First-principles data

formula & system & method & remark & change in E$_{ads}$ with respect to the pristine surface (positive = less strongly bound) [eV] \\
\hline
SiHI2 adsorbed on Si-terminated C54-TiSi2(111) precovered with 10.3 CH3 per nm² & 1.36 nm² cell & r²SCAN+rVV10//rev-vdW-DF2 & the same calculation in rev-vdW-DF2 missed its lab check on clean surfaces; the surface itself rearranges; includes a transfer of charge that depends on the cell, and is probably overstated; the layer has a lower arrangement that the search missed; may include a further rebuilding of the surface; it binds differently on the clean surface & 1.64 \\
AlI$_{3}$ adsorbed on the Al-terminated Al$_{3}$Ti(110) surface precovered with 17.1 Al atoms/nm² & lateral cell area: 1.4 nm² & optB88-vdW//rev-vdW-DF2 & the same calculation in rev-vdW-DF2 missed its lab check on clean surfaces; the surface itself rearranges; an adsorbed state may be short-lived; it may split as it lands & 0.71 \\
Al(N(CH3)2)3 adsorbed on Al-terminated RuAl(100) precovered with 5.0 Cl per nm² & 1.61 nm² cell & rev-vdW-DF2 & this method missed its lab check on clean surfaces; it binds differently on the clean surface & -0.46 \\
H2 adsorbed on Al-terminated Al3Ta(110) precovered with 15.8 Ta per nm² & 1.4 nm² cell & RPBE//rev-vdW-DF2 & the same calculation in rev-vdW-DF2 missed its lab check on clean surfaces; an adsorbed state may be short-lived; it may split as it lands; it binds differently on the clean surface & -0.22 \\
SiH3N(CH3)2 adsorbed on Ru/Si-terminated CsCl-type RuSi(110) precovered with 4.1 N(CH3)2 per nm² & 0.97 nm² cell & optB88-vdW//rev-vdW-DF2 & the same calculation in rev-vdW-DF2 missed its lab check on clean surfaces; the surface itself rearranges; the layer rearranges into a higher form than its reference, and a lower one may exist; a pose with a barely broken bond is lower; an adsorbed state may be short-lived; it may split as it lands & 1.04 \\
atomic O on Cp-precovered Ir(111) (1.9 Cp/nm²) & lateral cell area: 1.61 nm² & optB88-vdW//rev-vdW-DF2 & the same calculation in rev-vdW-DF2 missed its lab check on clean surfaces; the layer has a lower arrangement that the search missed; the clean surface's cell may differ in width & 0.00 \\
Si$_{2}$H$_{6}$ on Si-terminated NbSi$_{2}$(10-12) with a preadsorbed CH$_{3}$O density of 7.8 × 10¹⁴ cm⁻² & lateral cell area: 1.53 nm² & RPBE//rev-vdW-DF2 & the same calculation in rev-vdW-DF2 missed its lab check on clean surfaces; the surface itself rearranges; an adsorbed state may be short-lived; it may split as it lands; it binds differently on the clean surface & 0.28 \\
OH on EtCp-precovered Rh(111) (1.9 EtCp/nm²) & lateral cell area: 1.57 nm² & RPBE//rev-vdW-DF2 & the same calculation in rev-vdW-DF2 missed its lab check on clean surfaces; the clean surface's cell may differ in width & -0.01 \\
Ni(dmap)2 adsorbed on Ni/Si-terminated NiSi(111) precovered with 3.9 CH3 per nm² & 1.54 nm² cell, dmap: 1-dimethylamino-2-propoxide & optB88-vdW//rev-vdW-DF2 & the same calculation in rev-vdW-DF2 missed its lab check on clean surfaces; a bond is so stretched that an adsorbate may be little more than its pieces; an adsorbed state may be short-lived & 2.00 \\
H$_{2}$ adsorbed on the Mo(110) surface with 1.7 preadsorbed acetylacetonate ligands per nm² & 1.75 nm² cell, acac: acetylacetonate & RPBE//rev-vdW-DF2 & the same calculation in rev-vdW-DF2 missed its lab check on clean surfaces; it may split as it lands; the search may have missed a lower arrangement of the layer; the clean surface's cell may differ in width & 0.04 \\
AlH3(N(CH3)3) adsorbed on Al/Ni-terminated NiAl(110) precovered with 1.2 iPr-dad per nm² & 1.64 nm² cell, iPr-dad: 1,4-diisopropyl-1,4-diazabutadiene & r²SCAN+rVV10//rev-vdW-DF2 & the same calculation in rev-vdW-DF2 missed its lab check on clean surfaces; the clean surface's cell may differ in width & 0.09 \\
SiH$_{2}$Cl$_{2}$* on Si-terminated RhSi(011) (MnP prototype, b < a < c) at a preadsorbed Si coverage of 12.6 nm⁻² & lateral cell area: 1.58 nm² & optB88-vdW//rev-vdW-DF2 & the same calculation in rev-vdW-DF2 missed its lab check on clean surfaces; an adsorbed state may be short-lived; the search may have missed a lower arrangement of the layer & 0.03 \\